Calculated properties

bare Cu(111), ordered monolayer of the phosphonic acid C8H19O3P (R-PO(OH)2 → RPO3* + H2, R = octyl), 5.21 molecules per nm², 2 per cell by optB88-vdW on rev-vdW-DF2 geometries (remark: not checked against measurements; noisy by about 0.05 eV) => work function of the uncoated surface 5.08 eV